Calculated properties

[rev-vdW-DF2//r2SCAN+rVV10] initially bare α-Al2O3(0001), after adsorbing 10.2 HCl per nm², reaction HCl(g) → HCl(surface, split or whole), 1.37 nm² cell (remark: not checked against measurements; a rebuilt layer, which a real surface needn't reach): mean reaction energy (from zero up to this coverage) = -1.16 eV, mean reaction energy (from 7.3 per nm² up to this coverage) = -0.44 eV
[rev-vdW-DF2//r2SCAN+rVV10] initially bare Cu(111), after adsorbing 13.7 F per nm², reaction F(g) → F(surface), 0.66 nm² cell (remark: r2SCAN+rVV10 missed its lab check; a rebuilt layer, which a real surface needn't reach): mean reaction energy (from zero up to this coverage) = -3.77 eV
[rev-vdW-DF2//r2SCAN+rVV10] F-substituted anatase TiO2(101), with 7.8 O/nm² of the initially bare surface replaced by 2 F per O, reaction O(surface) + 2 HF(g) → 2 F(surface) + H2O(g), surface unit cell of 1.16 nm² (remark: not checked against measurements; a rebuilt layer, which a real surface needn't reach): mean reaction energy (from zero up to this coverage) = -1.11 eV, mean reaction energy (from 5.2 per nm² up to this coverage) = -0.72 eV
[r2SCAN+rVV10] initially bare rutile SnO2(110) surface at HCl coverage of 0.8 nm⁻², reaction HCl(g) → HCl(surface, split or whole), surface unit cell of 1.29 nm² (remark: not checked against measurements; sensitive to the slab's thickness): mean reaction energy (from zero up to this coverage) = -2.47 eV
[rev-vdW-DF2//r2SCAN+rVV10] initially clean a-HfO2 after O → 2 Cl exchange at 5.0 O sites per nm², reaction O(surface) + 2 HCl(g) → 2 Cl(surface) + H2O(g), surface unit cell of 1.20 nm² (remark: not checked against measurements; a rebuilt layer, which a real surface needn't reach; one patch of a glass that a learned potential made): mean reaction energy (from zero up to this coverage) = -1.24 eV, mean reaction energy (from 2.5 per nm² up to this coverage) = -0.68 eV
[r2SCAN+rVV10] Cl-covered cubic TaN(100) at a coverage of 15.6 Cl atoms/nm², starting from the clean surface, reaction HCl(g) → Cl(surface) + 1/2 H2(g), surface unit cell of 0.77 nm² (remark: not checked against measurements; a rebuilt layer, which a real surface needn't reach; r2SCAN+rVV10's magnetism here may be an artefact; the slab may be too thin; the starting surface has a lower form): mean reaction energy (from zero up to this coverage) = -1.46 eV
[rev-vdW-DF2//r2SCAN+rVV10] α-quartz SiO2(0001) with 9.7 geminal silanols per nm², after replacing 3.5 OH per nm² by Cl, reaction OH(surface) + HCl(g) → Cl(surface) + H2O(g), 1.44 nm² cell (remark: not checked against measurements): mean reaction energy (from zero up to this coverage) = 0.45 eV, mean reaction energy (from 0.7 per nm² up to this coverage) = 0.44 eV
[r2SCAN+rVV10] (0001) surface of AlN, three quarters of its topmost aluminum atoms capped by NH2 and the remainder by NH3, after exchanging 1.0 NH2 per square nanometer for fluorine, reaction NH2(surface) + 1/2 F2(g) → F(surface) + 1/2 N2(g) + H2(g), surface unit cell of 1.00 nm² (remark: not checked against measurements; the polar slab has an unscreened field): mean reaction energy (from zero up to this coverage) = -3.54 eV